First-principles data

- amorphous-phase InGaZnO4, O atom (bonded to 2 In and 1 Zn; 3.18 Å from the defect) at an O vacancy (charge 0; the missing O was bonded to 1 In, 1 Ga and 1 Zn; nearest metals In at 1.8 Å, Zn at 1.9 Å, Ga at 2.3 Å, In at 2.9 Å and In at 3.5 Å): r²SCAN (remark: not checked against measurements; a learned potential made the glass; with the core hole its sign may differ) O 1s XPS binding energy shift (initial-state approximation) referenced to the mean of all O sites in the defect-free film -0.46 eV, initial-state ΔBE(O 1s) vs. the same atom without the defect 0.00 eV
- amorphous InGaZnO_x (In/Ga/Zn molar ratio 1/3/2), O atom (bonded to 2 In, 1 Ga and 1 Zn; 2.94 Å from the defect) at an O vacancy holding one H (charge +1; as H on metal; the missing O was bonded to 1 In, 1 Ga and 2 Zn; nearest metals Ga at 1.8 Å, Zn at 1.9 Å, In at 2.4 Å, Zn at 2.6 Å and Ga at 3.6 Å): r²SCAN (remark: not checked against measurements; a learned potential made the glass; without the cell's charged background, about 0.2 eV higher per unit of positive charge; with the core hole its sign may differ) O 1s XPS binding energy shift (initial-state approximation) referenced to the mean of all O sites in the defect-free film 0.41 eV, initial-state ΔBE(O 1s) vs. the same atom without the defect 0.03 eV
- amorphous In-Ga-Zn oxide (In:Ga:Zn = 4:1:1), O atom (bonded to 1 In and 2 Zn; 3.40 Å from the defect) at an O vacancy (charge 0; the missing O was bonded to 2 In, 1 Ga and 1 Zn; nearest metals Ga at 1.3 Å, In at 2.0 Å, In at 2.4 Å, Zn at 2.5 Å and In at 3.5 Å): r²SCAN (remark: not checked against measurements; a learned potential made the glass; with the core hole its sign may differ) O 1s XPS binding energy shift (initial-state approximation) referenced to the mean of all O sites in the defect-free film 0.07 eV, initial-state ΔBE(O 1s) vs. the same atom without the defect -0.11 eV
- amorphous InGaZnO_x (In/Ga/Zn molar ratio 2/3/1), O atom (bonded to 1 In, 1 Ga and 1 Zn; 3.01 Å from the defect) at an O vacancy holding one H (charge -1; as H on metal; the missing O was bonded to 1 In, 2 Ga and 1 Zn; nearest metals Zn at 1.5 Å, Ga at 1.8 Å, Ga at 2.1 Å, Zn at 2.6 Å and In at 3.6 Å): r²SCAN (remark: not checked against measurements; a learned potential made the glass; metals trap two of the electrons, and in HSE06 such forms are almost never as stable as charge +1; without the cell's charged background, about 0.2 eV higher per unit of positive charge; with the core hole its sign may differ) O 1s XPS binding energy shift (initial-state approximation) referenced to the mean of all O sites in the defect-free film -0.50 eV, initial-state ΔBE(O 1s) vs. the same atom without the defect -0.18 eV
- amorphous InGaZnO_x (In/Ga/Zn molar ratio 5/1/3), O atom (bonded to 1 In, 1 Ga and 2 Zn; 3.98 Å from the defect) at interstitial H (charge -1; as a hydroxyl; nearest metals Zn at 2.4 Å, Ga at 2.5 Å, In at 2.6 Å, In at 2.7 Å and In at 2.8 Å): r²SCAN (remark: not checked against measurements; a learned potential made the glass; metals trap two of the electrons, and in HSE06 such forms are almost never as stable as charge +1; without the cell's charged background, about 0.2 eV higher per unit of positive charge; with the core hole its sign may differ) O 1s XPS binding energy shift (initial-state approximation) referenced to the mean of all O sites in the defect-free film 0.22 eV, initial-state ΔBE(O 1s) vs. the same atom without the defect 0.17 eV
- amorphous In-Ga-Zn oxide (In:Ga:Zn = 10:1:1), O atom (of a hydroxyl; neighbours Zn at 2.12 Å (which has 4 O), In at 2.19 Å (5 O), In at 2.20 Å (6 O); H at 0.982 Å; 0.98 Å from the defect) at interstitial H (charge +1; as a hydroxyl; nearest metals In at 2.5 Å, In at 2.6 Å, Zn at 2.8 Å, In at 3.1 Å and Ga at 3.3 Å): r²SCAN (remark: not checked against measurements; a learned potential made the glass; without the cell's charged background, about 0.2 eV higher per unit of positive charge; with the core hole its sign may differ) O 1s XPS binding energy shift (initial-state approximation) referenced to the mean of all O sites in the defect-free film 1.49 eV, initial-state ΔBE(O 1s) vs. the same atom without the defect 1.82 eV
- amorphous InGaZnO_x (In/Ga/Zn molar ratio 4/2/3), O atom (bonded to 1 In and 3 Zn; 2.79 Å from the defect) at interstitial H (charge -1; as H on metal; nearest metals In at 1.7 Å, In at 2.4 Å, In at 3.1 Å, Zn at 3.3 Å and Zn at 3.6 Å): r²SCAN (remark: not checked against measurements; a learned potential made the glass; usually not the lowest form at this charge; without the cell's charged background, about 0.2 eV higher per unit of positive charge; with the core hole its sign may differ) O 1s XPS binding energy shift (initial-state approximation) referenced to the mean of all O sites in the defect-free film -0.32 eV, initial-state ΔBE(O 1s) vs. the same atom without the defect -0.46 eV
- amorphous-phase Ga2O3, O atom (bonded to 3 Ga; 2.73 Å from the defect) at interstitial H (charge +1; as a hydroxyl; nearest metals Ga at 2.3 Å, Ga at 2.4 Å, Ga at 2.4 Å, Ga at 2.8 Å and Ga at 3.0 Å): r²SCAN (remark: not checked against measurements; a learned potential made the glass; without the cell's charged background, about 0.2 eV higher per unit of positive charge; with the core hole its sign may differ) O 1s XPS binding energy shift (initial-state approximation) referenced to the mean of all O sites in the defect-free film -0.47 eV, initial-state ΔBE(O 1s) vs. the same atom without the defect 0.12 eV
- amorphous InGaZnO_x (In/Ga/Zn molar ratio 3/1/2), O atom (of a hydroxyl; neighbours Zn at 1.99 Å (which has 4 O), In at 2.16 Å (6 O), Ga at 2.30 Å (5 O); H at 0.973 Å; 0.97 Å from the defect) at interstitial H (charge +1; as a hydroxyl; nearest metals Zn at 2.5 Å, In at 2.7 Å, Ga at 2.8 Å, Ga at 3.0 Å and In at 3.1 Å): r²SCAN (remark: not checked against measurements; a learned potential made the glass; the structure isn't a minimum in HSE06; without the cell's charged background, about 0.2 eV higher per unit of positive charge; with the core hole its sign may differ) O 1s XPS binding energy shift (initial-state approximation) referenced to the mean of all O sites in the defect-free film 1.06 eV, initial-state ΔBE(O 1s) vs. the same atom without the defect 1.54 eV
- a-In-Ga-O (cation ratio In:Ga = 1:1), O atom (bonded to 3 Ga; 2.16 Å from the defect) at interstitial H (charge +1; as a hydroxyl; nearest metals In at 2.7 Å, In at 2.7 Å, In at 2.9 Å, Ga at 2.9 Å and In at 3.0 Å): r²SCAN (remark: not checked against measurements; a learned potential made the glass; without the cell's charged background, about 0.2 eV higher per unit of positive charge; with the core hole its sign may differ) O 1s XPS binding energy shift (initial-state approximation) referenced to the mean of all O sites in the defect-free film 0.02 eV, initial-state ΔBE(O 1s) vs. the same atom without the defect 0.09 eV